Calculated properties

Experimentally, unstrained InAs (F-43m) has a Poisson's ratio of 0.3, a longitudinal speed of sound of 4.35 km/s and a transverse speed of sound of 2.35 km/s. Experimentally, unstrained InAs (sphalerite, F-43m) has a Debye temperature of 249 K (0 K). GGA-PBEsol gives InAs (space group P6₃mc, #186) (cell parameters taken from InSb) (remark: doubtful) an elastic stiffness constant C44 of 18.25 GPa, a Poisson's ratio from the Hill-averaged bulk and shear moduli of 0.071, a longitudinal sound speed in the polycrystalline material of 3.109 km s⁻¹, a polycrystalline transverse sound velocity of 2.113 km s⁻¹ and a Debye temperature derived from elastic moduli of 210.5 K.